Computed values

| compound | symmetry | case | method | result |
|---|---|---|---|---|
| Nb2Mn3Ni | R-3m, No. 166 | - | r2SCAN | average Bader charge of Nb 0.70 e; average Bader charge of Mn -0.15 e; average Bader charge of Ni -0.94 e |
| CrFeRu2 | P4/mmm, No. 123 | Mössbauer signal from 99Ru nuclei | r2SCAN | Ru Mössbauer shift δ (w.r.t. Ru metal) 0.06 mm/s; quadrupole coupling eQV_zz at the Ru site -0.14 mm/s; ruthenium electric field gradient (Vzz) -1.78 ×10²¹ V/m²; asymmetry parameter of the electric field gradient at Ru 0.48 |